r2SCAN+rVV10 predicts that tetragonal strontium titanate (No. 140) has a volumetric mass density of 5.15 g/cc, a decomposition energy ΔE_d (compound minus competing phases) of -53 meV atom⁻¹ and an E_coh per atom of 6.61 eV/atom. In the lab, SrTiO3 (Pm-3m) shows a density of 5.122 g/cm³ (293 K).

DFT (r2SCAN) predicts that Li3InO3 (No. 162) has a volumetric mass density of 4.35 g/cc and an E_coh per atom of 4.13 eV/atom. As measured, Li3InO3 (P-3c1) has a density of 4.4 g/cm³ (single crystal, X-ray density, X-ray diffraction).

DFT (r2SCAN) predicts that BaScPd2 (No. 129) has a volumetric mass density of 5.49 g/cc, an E_coh per atom of 4.17 eV/atom and a total density of states (TDOS) at E_F of 0.687 per eV per atom.

DFT (r2SCAN) predicts that TaS2 (tantalum disulfide) (No. 194) (non-spin-polarized) has a volumetric mass density of 6.66 g/cc, an E_coh per atom of 5.82 eV/atom and a total density of states (TDOS) at E_F of 0.769 per eV per atom. In the lab, TaS2 (hexagonal, P63/mmc) shows a density of 6.86 g/cm³. In the lab, TaS2 (phase not stated) shows a cohesive energy of 5.87 eV per atom.

r2SCAN+rVV10 predicts that NbOBr2 (niobium oxide dibromide) (No. 5) has a volumetric mass density of 4.89 g/cc, a decomposition energy ΔE_d (compound minus competing phases) of -40 meV atom⁻¹ and an E_coh per atom of 4.92 eV/atom.

DFT (r2SCAN) gives Ra2ScRh3 (No. 71) a volumetric mass density of 7.97 g/cc, an E_coh per atom of 4.15 eV/atom and a total density of states (TDOS) at E_F of 0.615 per eV per atom.

DFT (r2SCAN) predicts that Nb12Os4O (No. 155) (non-spin-polarized) has a volumetric mass density of 11.20 g/cc, an E_coh per atom of 7.00 eV/atom and a total density of states (TDOS) at E_F of 0.615 per eV per atom.

r2SCAN+rVV10 gives LiMgI3 (P-31m) a volumetric mass density of 4.04 g/cc, a decomposition energy ΔE_d (compound minus competing phases) of 69 meV atom⁻¹ and an E_coh per atom of 2.77 eV/atom.

DFT (r2SCAN) predicts that normal spinel magnesium gallate has a volumetric mass density of 5.22 g/cc, a decomposition energy ΔE_d (compound minus competing phases) of 14 meV atom⁻¹ and an E_coh per atom of 5.05 eV/atom. Measurements on it find a density of 5.317 g/cm³ (spinel, single crystal, X-ray density).

r2SCAN+rVV10 gives LiBiO3 (lithium bismuthate) (No. 148) a volumetric mass density of 7.19 g/cc, a decomposition energy ΔE_d (compound minus competing phases) of 52 meV atom⁻¹ and an E_coh per atom of 3.89 eV/atom.

DFT (r2SCAN) predicts that PaPd2Bi (No. 225) has a volumetric mass density of 12.98 g/cc, a decomposition energy ΔE_d (compound minus competing phases) of 127 meV atom⁻¹, an E_coh per atom of 4.71 eV/atom and a total density of states (TDOS) at E_F of 0.45 per eV per atom.

DFT (PBE) gives C15 ThMg2 a volumetric mass density of 5.95 g/cc, a decomposition energy ΔE_d (compound minus competing phases) of 10 meV atom⁻¹, an E_coh per atom of 3.09 eV/atom and a total density of states (TDOS) at E_F of 0.93 per eV per atom.

DFT (r2SCAN) gives antiperovskite SrPt3P a volumetric mass density of 12.68 g/cc, a decomposition energy ΔE_d (compound minus competing phases) of -33 meV atom⁻¹, an E_coh per atom of 5.37 eV/atom and a total density of states (TDOS) at E_F of 0.45 per eV per atom.

DFT (r2SCAN) gives Y6Ag4Hg3O14 (No. 176) a volumetric mass density of 6.33 g/cc, a decomposition energy ΔE_d (compound minus competing phases) of 33 meV atom⁻¹ and an E_coh per atom of 5.12 eV/atom.

r2SCAN+rVV10 gives Tl3SbO3 (No. 164) a volumetric mass density of 7.94 g/cc, a decomposition energy ΔE_d (compound minus competing phases) of 81 meV atom⁻¹ and an E_coh per atom of 3.57 eV/atom.

DFT (r2SCAN) gives Hf2CN (No. 123) a volumetric mass density of 13.22 g/cc, an E_coh per atom of 7.84 eV/atom and a total density of states (TDOS) at E_F of 0.21 per eV per atom.

DFT (r2SCAN) gives Rb2ZnHfO4 (No. 82) a volumetric mass density of 5.42 g/cc, a decomposition energy ΔE_d (compound minus competing phases) of 56 meV atom⁻¹ and an E_coh per atom of 4.96 eV/atom.

DFT (r2SCAN) predicts that Mg2PtSi (No. 194) has a volumetric mass density of 6.69 g/cc, a decomposition energy ΔE_d (compound minus competing phases) of -12 meV atom⁻¹, an E_coh per atom of 4.11 eV/atom and a total density of states (TDOS) at E_F of 0.20 per eV per atom.

DFT (r2SCAN) gives CsBa3Pb2F11 (No. 8) a volumetric mass density of 5.43 g/cc, a decomposition energy ΔE_d (compound minus competing phases) of 38 meV atom⁻¹ and an E_coh per atom of 4.72 eV/atom.

DFT (r2SCAN) gives RbLuW2O8 (No. 164) a volumetric mass density of 5.37 g/cc, a decomposition energy ΔE_d (compound minus competing phases) of 38 meV atom⁻¹ and an E_coh per atom of 6.36 eV/atom.

DFT (r2SCAN) gives Ti4CrSn3 (No. 162) a volumetric mass density of 6.71 g/cc, an E_coh per atom of 4.27 eV/atom and a total density of states (TDOS) at E_F of 0.616 per eV per atom.

DFT (PBEsol) predicts that K2VO2(PO4) (No. 9) has a volumetric mass density of 2.54 g/cc.

DFT (r2SCAN) gives NbMoAs2S4 (No. 10) a volumetric mass density of 4.68 g/cc, a decomposition energy ΔE_d (compound minus competing phases) of 37 meV atom⁻¹, an E_coh per atom of 4.49 eV/atom and a total density of states (TDOS) at E_F of 0.28 per eV per atom.

DFT (r2SCAN) gives anticotunnite magnesium silicide a volumetric mass density of 2.17 g/cc, a decomposition energy ΔE_d (compound minus competing phases) of 89 meV atom⁻¹, an E_coh per atom of 2.81 eV/atom and a total density of states (TDOS) at E_F of 0.12 per eV per atom. Measurements on Mg2Si (fluorite, Fm-3m) find a density of 1.94 g/cm³ (293 K).

r2SCAN+rVV10 gives TbAlCl6 (No. 148) a volumetric mass density of 3.51 g/cc and a decomposition energy ΔE_d (compound minus competing phases) of 77 meV atom⁻¹.

DFT (PBEsol) predicts that PbGe(BO3)2 (No. 148) has a volumetric mass density of 5.99 g/cc.

DFT (r2SCAN) predicts that UAsTe (No. 139) has a volumetric mass density of 9.36 g/cc, a decomposition energy ΔE_d (compound minus competing phases) of -30 meV atom⁻¹, an E_coh per atom of 4.55 eV/atom and a total density of states (TDOS) at E_F of 0.68 per eV per atom. As measured, it has a density of 9.836 g/cm³ (UGeTe type, X-ray diffraction).

DFT (r2SCAN) gives fluorite-type scandium dihydride a volumetric mass density of 2.89 g/cc, an E_coh per atom of 3.65 eV/atom and a total density of states (TDOS) at E_F of 0.224 per eV per atom. Experiment gives ScH2 (Fm-3m) a density of 2.851 g/cm³ (X-ray).

r2SCAN+rVV10 predicts that BaThIr (No. 63) has a volumetric mass density of 9.07 g/cc, an E_coh per atom of 5.93 eV/atom and a total density of states (TDOS) at E_F of 0.927 per eV per atom.

DFT (r2SCAN) predicts that La3Pd4 (No. 148) has a volumetric mass density of 8.50 g/cc, a decomposition energy ΔE_d (compound minus competing phases) of 8 meV atom⁻¹, an E_coh per atom of 4.88 eV/atom and a total density of states (TDOS) at E_F of 0.60 per eV per atom.

DFT (PBE) gives SrPd (No. 221) a volumetric mass density of 6.17 g/cc, a decomposition energy ΔE_d (compound minus competing phases) of 65 meV atom⁻¹, an E_coh per atom of 3.20 eV/atom and a total density of states (TDOS) at E_F of 0.36 per eV per atom.

DFT (PBE) gives Nb4VSn2Si (No. 140) a volumetric mass density of 8.08 g/cc, a decomposition energy ΔE_d (compound minus competing phases) of -1 meV atom⁻¹, an E_coh per atom of 5.86 eV/atom and a total density of states (TDOS) at E_F of 0.63 per eV per atom.